We ran LDA on oxygen at the nitrogen position (O_N) (site 2 of 3) in B6N5P (R3) (1 in 20) and found that its total spin magnetic moment of the cell is 1 μ_B and its highest spin moment of any atom is 0.192 μ_B. When a neutral Bi vacancy in Bi2Ti4O11 (C2/m) (34-atom cell) is calculated with PBE, the total spin magnetic moment of the cell is 1 μ_B and the highest spin moment of any atom is 0.502 μ_B. When As substituting for S in wurtzite CdS (P63mc) (under -0.8% of biaxial strain in the (0001) plane, 25% As) is calculated with HSE06 (remark: doubtful: the k-mesh, or the interpolation on it, may be too coarse), the total spin magnetic moment of the cell is 0.000 μ_B and the highest spin moment of any atom is 0.000 μ_B. We ran HSE06 on aluminum at the zinc position (Al_Zn) (site 3 of 3) in CoZn3O4 (Pm) (1 in 12) and found that its total spin magnetic moment of the cell is 0.000 μ_B and its highest spin moment of any atom is 2.466 μ_B. We ran PBEsol on a neutral Cd vacancy in Cd3ZnS4 (P-43m) (32-atom cell) (remark: doubtful: the moment doesn't fit the electron count, so bands are partly filled on this k-mesh) and found that its total spin magnetic moment of the cell is 0.888 μ_B and its highest spin moment of any atom is 0.090 μ_B. When a neutral F vacancy in CaF2 (Fm-3m) (48-atom cell) is calculated with PBEsol, the total spin magnetic moment of the cell is 1 μ_B and the highest spin moment of any atom is 0.030 μ_B. We ran PBE on a neutral magnesium vacancy (V_Mg) (site 3 of 3) in ordered Mg0.5Zn0.5Se (P3m1) (36-atom cell) (remark: doubtful: the moment doesn't fit the electron count, so bands are partly filled on this k-mesh) and found that its total spin magnetic moment of the cell is 1.752 μ_B and its highest spin moment of any atom is 0.268 μ_B. When neutral copper in an interstitial position (Cu_i) in Cs2SiF6 (Fm-3m) (36-atom cell) is calculated with r2SCAN+rVV10, the total spin magnetic moment of the cell is 1 μ_B and the highest spin moment of any atom is 0.322 μ_B. When lithium at the zinc position (Li_Zn) in ordered Mg0.5Zn0.5F2 (Cmmm) (1 in 4) is calculated with PBE (remark: doubtful), the total spin magnetic moment of the cell is 1 μ_B. When a neutral H interstitial in Y2O3 (R-3c) (30-atom cell) is calculated with r2SCAN+D3(BJ), the total spin magnetic moment of the cell is 1 μ_B and the highest spin moment of any atom is 0.409 μ_B. We ran PBE on In substituting for Sn in a sheet of SnBiSbTe4 (1 in 4) (remark: doubtful: the moment doesn't fit the electron count, so bands are partly filled on this k-mesh) and found that its total spin magnetic moment of the cell is 0.742 μ_B and its highest spin moment of any atom is 0.083 μ_B. When Zn substituting for Mn in RbMnSb (P4/nmm) (under -1.5% of biaxial strain in the (001) plane (on the ordered crystal's own axes), 1 in 8) is calculated with BLYP, the total spin magnetic moment of the cell is 5 μ_B and the highest spin moment of any atom is 3.872 μ_B. When a neutral silicon vacancy (V_Si) in ZnSiN2 (R3m) (28-atom cell) is calculated with PBEsol (remark: doubtful: the moment doesn't fit the electron count, so bands are partly filled on this k-mesh), the total spin magnetic moment of the cell is 1.229 μ_B and the highest spin moment of any atom is 0.684 μ_B. When sulfur at the chlorine position (S_Cl) in beta-MgCl2 (P-3m1) (under +1% of biaxial strain in the (0001) plane, 1 in 36) is calculated with rVV10, the total spin magnetic moment of the cell is 1 μ_B and the highest spin moment of any atom is 0.542 μ_B. When a neutral Fe-on-Sc antisite in ScRuFe2O6 (R3) (40-atom cell) is calculated with r2SCAN (remark: doubtful), the total spin magnetic moment of the cell is 0.992 μ_B and the highest spin moment of any atom is 3.776 μ_B. We ran PBE on barium at the cesium position (Ba_Cs) in B2 CsCl (25% Ba) (remark: doubtful: the moment doesn't fit the electron count, so bands are partly filled on this k-mesh) and found that its total spin magnetic moment of the cell is 0.594 μ_B and its highest spin moment of any atom is 0.170 μ_B.